With PBE0-D3(BJ)//ωB97X-D3(BJ), we obtain for the dissociative attachment process e + ReO$_{2}$F → O⁻ + ReOF in the gas phase (remark: not checked against measurements) a 0 K thermochemical limit for the reaction of 5.39 eV.
Calculations on the gas-phase dissociative electron attachment e⁻ + Hf(OMe)3 → Hf(OMe)2⁻ + OCH3 with ωB97M-V//ωB97X-D3(BJ) (remark: not checked against measurements) yield a 0 K thermochemical limit for the reaction of 4.61 eV.
Calculations on the gas-phase dissociative electron attachment e⁻ + RhCp(CO)(PMe3) → RhCp(CO)⁻ + PMe3 with r²SCAN-D4//ωB97X-D3(BJ) (remark: not checked against measurements) yield a 0 K thermochemical limit for the reaction of 1.08 eV.
With ωB97M-V//ωB97X-D3(BJ), we obtain for O⁺ production in the gas phase through e⁻ + OF → O⁺ + F + 2e⁻ (remark: not checked against measurements; unsure, as CCSD(T) disagrees) a 0 K thermochemical limit for the reaction of 16.07 eV.
With PBE0-D3(BJ)//ωB97X-D3(BJ), we obtain for the gas-phase ion-pair formation e⁻ + InMe(OSiH3) → InMe⁺ + SiH3O⁻ + e⁻ (remark: not checked against measurements) a 0 K thermochemical limit for the reaction of 6.92 eV.
With r²SCAN-D4//ωB97X-D3(BJ), we obtain for the gas-phase dissociative ionization e⁻ + Rh(EtCp)(CO) → Rh(CO)⁺ + EtCp + 2 e⁻ (remark: not checked against measurements; a ground state's spin is unsure) a 0 K thermochemical limit for the reaction of 11.01 eV.
With B2GP-PLYP-D3(BJ)//ωB97X-D3(BJ), we obtain for the dissociative attachment process e + PdOF → O⁻ + PdF in the gas phase (remark: not checked against measurements) a 0 K thermochemical limit for the reaction of 1.35 eV.
Calculations on the gas-phase ion-pair formation e⁻ + V(NMe2) → V⁺ + NMe2⁻ + e⁻ with B2GP-PLYP-D3(BJ)//ωB97X-D3(BJ) (remark: not checked against measurements) yield a 0 K thermochemical limit for the reaction of 9.02 eV.